Simulation summary

With PET-OMat-S (machine-learned potential), we obtain for the Hf-Ta-Mn compound HfTaMn$_{2}$ [P4/mmm] a Voigt–Reuss–Hill shear modulus of 71.08 GPa, a modulus of elasticity (Hill average) of 188.8 GPa, an elastic stiffness constant C$_{11}$ of 334.6 GPa, an elastic stiffness constant C$_{12}$ of 109.5 GPa, an elastic stiffness constant C$_{13}$ of 107.5 GPa and an elastic stiffness constant C$_{33}$ of 328.7 GPa.